Calculated properties

one-shot HSE06 on r2SCAN+rVV10 orbitals and geometries predicts that an unsupported (001) nanosheet of 6 cation layers taken from the Pbcn polymorph of TiO₂ (isostructural with α-PbO₂) (hkl for a 4.5 × 5.5 × 4.9 Å cell, 2×1 in-plane cell, +5 H₂O per face per 50 Å²) (remark: the same calculation in r2SCAN+rVV10 missed its lab check) has a surface energy (mean of both faces, relative to the crystal and free H2O at 0 K) of -0.3 J/m2 and an energy change from the bare film (per H2O taken up, negative if favorable) of -0.922 eV. one-shot HSE06 on r2SCAN+rVV10 orbitals and geometries predicts that a freestanding Hf₀.₅Zr₀.₅O₂ membrane with (011) faces and 8 cation layers, derived from the monoclinic P21/c polymorph (cations ordered in alternating Hf and Zr planes, 1 HF per surface, in-plane cell area 38 Å²) (remark: not checked against measurements) has a surface energy (mean of both faces, relative to the crystal and free HF at 0 K) of 0.4 J/m2, an energy relative to the bulk monoclinic (P21/c) phase and free HF at 0 K of 105.8 meV per cation and an energy change from the bare film (per HF taken up, negative if favorable) of -2.783 eV. r2SCAN+rVV10 on rescaled PBEsol geometries gives the (20-21) surface of Co (P63/mmc) (unreconstructed, terrace ending in a close pair of planes, vicinal to (10-10), second lowest-energy edge termination in PBEsol, whose least coordinated atom is Co with 6 neighbours) (remark: not checked against measurements) a surface energy of 3.1 J/m2. In the lab, Co (Fm-3m) shows a mean surface energy of 2.282 J/m² (high temperature, near melting point). r2SCAN+rVV10 predicts that a freestanding ZrO₂ membrane with (101) faces and 8 cation layers, derived from the monoclinic P21/c polymorph (2 H₂O(ads) per side per cell, cell area 42 Å²) (remark: this method missed its lab check) has a surface energy (mean of both faces, relative to the crystal and free H2O at 0 K) of 0.4 J/m2 and an energy change from the bare film (per H2O taken up, negative if favorable) of -1.943 eV. one-shot HSE06 on r2SCAN+rVV10 orbitals and geometries predicts that a substrate-free film with 6 layers of cations cut parallel to (100) from a theta-phase Al₂O₃ crystal (C2/m) (1 oxygen each replaced by 2 chlorine on each side per 33 Å² cell, 2×1 in-plane supercell, Miller indices from a 11.8×2.9×5.6 Å cell) (remark: not checked against measurements) has a surface energy (mean of both faces, relative to the crystal and free HCl and H2O at 0 K) of 1.0 J/m2, an energy relative to the bulk α (corundum, R-3c) phase and free HCl and H2O at 0 K of 207.6 meV per cation, an energy of the crystal that it was cut from relative to the bulk α (corundum, R-3c) phase of 45.1 meV per cation, an energy change from the bare film (per O replaced by 2 Cl, taking up HCl and giving off H2O, negative if favorable) of 0.575 eV and a change in ionisation energy from the bare film (from the bulk band edge, mean of both faces) of 2.55 eV. PBEsol on r2SCAN+rVV10 geometries gives a freestanding (110)-oriented rutile SnO₂ (P42/mnm) film 4 cation layers thick (2×1 surface unit cell, area 43 Å², HF adsorbed on both sides, 2 on each) (remark: not checked against measurements) a surface energy (mean of both faces, relative to the crystal and free HF at 0 K) of -0.3 J/m2, an energy relative to the bulk rutile (P42/mnm) phase and free HF at 0 K of -86.7 meV per cation and an energy change from the bare film (per HF taken up, negative if favorable) of -1.871 eV. LDA on rescaled PBEsol geometries predicts that the (5 -1 1) surface plane of nickel (Fm-3m, #225) (unreconstructed (100) vicinal) (remark: not checked against measurements) has a surface energy of 3.0 J/m2. PBEsol predicts that titanium nitride(153) surface (Fm-3m, #225) (bulk-terminated steps on Ti-terminated (111) terraces, most stable edge termination in PBEsol at chemical potentials midway between the elemental limits, lowest-coordinated atom Ti (CN = 3), N excess of 1 per step period versus bulk plus terraces) (remark: not checked against measurements) has a surface energy (chemical potentials midway between the pure elements' limits) of 2.9 J/m2. PBEsol on r2SCAN+rVV10 geometries gives a free-standing (110) film of 10 cation layers cut from rock salt (Fm-3m) ZnO (2×2 cell, with 3 H2O taken up on each face per 51 Å² cell) (remark: the same calculation in r2SCAN+rVV10 missed its lab check) a surface energy (mean of both faces, relative to the crystal and free H2O at 0 K) of 0.0 J/m2 and an energy change from the bare film (per H2O taken up, negative if favorable) of -1.756 eV. r2SCAN on r2SCAN+rVV10 geometries predicts that a free-standing (010) film of 6 cation layers cut from non-polar orthorhombic (Pbcn) HfO2 (indexed on a 4.9 × 5.7 × 5.2 Å cell, with 1 H2O taken up on each face per 25 Å² cell) (remark: the same calculation in r2SCAN+rVV10 missed its lab check; it may have no barrier to the lower form; only metastable) has a surface energy (mean of both faces, relative to the crystal and free H2O at 0 K) of 0.6 J/m2 and an energy change from the bare film (per H2O taken up, negative if favorable) of -1.411 eV.